Simulation summary

| Formula | Symmetry | System | Method | Calculated band gap E<sub>g</sub> [eV] |
|---|---|---|---|---|
| Cd<sub>3</sub>Mg<sub>4</sub>O<sub>7</sub> | Imm2, orthorhombic | +1% [010] uniaxial strain | HSE03 | 2.4 |